Simulation summary

Formula & System & Method & Remark & Result \\
\hline
H2O* → OH* + H* on Ru(0001) precovered with 2.9 tmm nm⁻² & 1.02 nm² cell, tmm: trimethylenemethane & r²SCAN+rVV10//rev-vdW-DF2 & not checked against measurements & ΔE of reaction with adsorbates at infinite separation -0.72 eV \\
reaction Cu(iPr-amd)* → Cu(CH3CH(CH3)NC(CH2)NCH(CH3)CH3)* + H* on Al/Cu-terminated η2-CuAl(001) (axes b < c < a) & iPr-amd: N,N'-diisopropylacetamidinate & r²SCAN+rVV10//rev-vdW-DF2 & this method puts whole depositions too far uphill & ΔE of reaction with adsorbates at infinite separation 0.27 eV \\
glassy Al2SiO5 & reaction Al-O + NH3 → Al-NH2 + H-O of one molecule with one Al-O bond, avg. over 2 typical bond sites & rev-vdW-DF2 on r²SCAN+rVV10 geometries & the same calculation in r2SCAN+rVV10 missed its lab check on reaction energies; a learned potential made the glass; the search is unsure in glasses with a metal; at some sites the attacked bond doesn't fully break & E(product) − E(empty glass) − E(free molecule) 1.93 eV \\
glassy InGaZnO4 & reaction Zn-O + H2S → Zn-SH + H-O of one molecule with one Zn-O bond, at one 2.06 Å bond picked as typical, with the attacked Zn bonded to 5 O, and the leaving O to 1 Ga, 1 Zn and 2 In at angles of 95°, 104° and 125° to the bond & r²SCAN+rVV10 & this method missed its lab check on reaction energies; a learned potential made the glass; other bonds change too; the search is unsure in glasses with a metal; the molecule falls apart with no barrier; includes a lasting rearrangement of the glass & E(product) − E(empty glass) − E(free molecule) 1.59 eV \\
H2O* + Cl* → HCl* + OH* over Mo(110) at an Cl precoverage of 5.3 per nm² & slab area 1.12 × 10⁻¹⁴ cm² per cell & optB88-vdW//rev-vdW-DF2 & not checked against measurements; the layer rearranges into a higher form than its reference, and a lower one may exist; an adsorbed state may be short-lived & ΔE of reaction with adsorbates at infinite separation 0.81 eV \\
acac dissociation from adsorbed Al(acac)(CH3) to Al(CH3)* + acac* on Al-terminated NiAl(100) & acac: acetylacetonate & optB88-vdW//rev-vdW-DF2 & this method puts whole depositions too far uphill & ΔE of reaction with adsorbates at infinite separation 0.10 eV \\
the reaction SiHI2* → SiI2* + H* on Si-terminated Mo5Si3(110) & - & r²SCAN+rVV10//rev-vdW-DF2 & not checked against measurements & ΔE of reaction with adsorbates at infinite separation -0.18 eV \\
the reaction Al(C2H5)(acac)* → Al(C2H5)* + acac* on Al/Cu-terminated θ-CuAl2(101) & acac: acetylacetonate & optB88-vdW//rev-vdW-DF2 & this method puts whole depositions too far uphill & ΔE of reaction with adsorbates at infinite separation 0.90 eV \\